Simulation summary

Ni7PtSi8 (P-1), (-111) surface, ending in 2 Si over NiPt by r2SCAN => shift of the outer Si atoms toward the vacuum, relative to the slab midplane -0.18 Å
La$_2$O$_{12}$S$_3$ (20$\bar{1}$) surface (C2/c, monoclinic), top layer half a layer of O, then O, La, O, O, S, O, SO$_2$, O, S, O, O, La, O, 2 O and O by r2SCAN => shift of the outer O atoms toward the vacuum, relative to the slab midplane 0.09 Å
CaHf$_2$Rh$_3$ (101) surface (P4/mmm, tetragonal), top layer half a layer of CaRh, then Rh by r2SCAN => shift of the outer Ca atoms toward the vacuum, relative to the slab midplane -0.07 Å, shift of the outer Rh atoms toward the vacuum, relative to the slab midplane -0.39 Å
Li16Ta2ON8 (R-3), (10-14) surface, ending in Li2N over Li by r2SCAN => shift of the outer N atoms toward the vacuum, relative to the slab midplane -0.14 Å
BMnO$_4$Sr (100) surface (Pnma, orthorhombic), top layer O, then B by r2SCAN+U => shift of the outer O atoms toward the vacuum, relative to the slab midplane -0.41 Å
PRu$_2$ (100) surface (Pnma, orthorhombic), top layer half a layer of P, then Ru by r2SCAN => shift of the outer P atoms toward the vacuum, relative to the slab midplane -0.30 Å
Ba$_4$C$_4$F$_2$MgN$_8$ (100) surface (P2$_1$/c, monoclinic), top layer N, then C by r2SCAN => shift of the outer N atoms toward the vacuum, relative to the slab midplane -0.79 Å
C$_{16}$H$_{14}$CaN$_2$O$_4$ (110) surface (C2/c, monoclinic), top layer half a layer of H, then H by r2SCAN+rVV10 => shift of the outer H atoms toward the vacuum, relative to the slab midplane 0.01 Å
SrCu3O4 (P4/mmm), (001) surface, ending in half a plane of Sr over Cu3O4 by r2SCAN => shift of the outer Sr atoms toward the vacuum, relative to the slab midplane -0.24 Å
O$_6$SrV$_2$ (100) surface (C2/c, monoclinic), top layer half a layer of O, then O, V, half a layer of O and Sr by r2SCAN => shift of the outer O atoms toward the vacuum, relative to the slab midplane 0.11 Å
Ca2YAu3 (Cmmm), (110) surface, ending in half a plane of Au over Ca, Au and Y by r2SCAN => shift of the outer Au atoms toward the vacuum, relative to the slab midplane -0.29 Å
GaLa$_3$MnS$_7$ (10$\bar{1}$0) surface (P6$_3$, hexagonal), top layer half a layer of Mn, then S by r2SCAN => shift of the outer Mn atoms toward the vacuum, relative to the slab midplane -0.44 Å
RbAuO (I4/mmm), (101) surface, ending in half a plane of Rb over O by r2SCAN => shift of the outer Rb atoms toward the vacuum, relative to the slab midplane -0.15 Å
SrZr(BO3)2 (R-3), (01-12) surface, ending in O over B, O, O and SrZr by r2SCAN => shift of the outer O atoms toward the vacuum, relative to the slab midplane -1.87 Å
AgIn$_2$SbTe$_2$ (001) surface (I$\bar{4}$m2, tetragonal), top layer half a layer of Ag, then Te by r2SCAN+rVV10 => shift of the outer Ag atoms toward the vacuum, relative to the slab midplane -1.43 Å
low-temperature tetragonal La$_2$NiO$_4$ (100) surface, top layer half a layer of O, then O by r2SCAN+U => shift of the outer O atoms toward the vacuum, relative to the slab midplane -0.31 Å